First-principles data

formula & case & functional & remark & Bader charge on the reacting C atom in the transition state [e] \\
\hline
(101)-oriented alpha-cristobalite SiO2 with a silanol number of 4.9 OH/nm2 (all single silanols) & reaction O-AlMeCl* + H → O-AlCl(CH2)* + H2 (hydrogen abstraction by a radical; following O-H* + AlMe2Cl → O-AlMeCl* + CH4; the grafted Al is bonded to one O and one OH of the surface), 1.63 nm² cell & r²SCAN+rVV10 & charges from the smooth valence density & -0.81 \\